Simulation summary

SCAN predicts that D022 Pd3In has a DOS within ~0.2 eV of EF of 0.386 states/eV per atom and a Fermi velocity averaged over the Fermi surface of 6.815 10⁵ m/s.

MACE-MPA-0 (machine-learned potential) gives rhombohedral Hf2AsP (R3m, rhombohedral) an elastic stiffness constant C44 of 103.3 GPa, a VRH Poisson's ratio of 0.240, a longitudinal wave velocity of the polycrystalline aggregate of 4.864 km/s, a polycrystalline transverse sound velocity of 2.845 km/s and a ΘD (elastic) of 353.1 K.

DFT-HSE06 gives rhombohedral ScAlN2 (R-3m, rhombohedral) (at a pressure of 2.5 GPa) a calculated direct band gap of 3.838 eV.

r2SCAN0 gives rhombohedral Pb4SnSe2Te3 (R3m, rhombohedral) a calculated energy gap of 1.26 eV.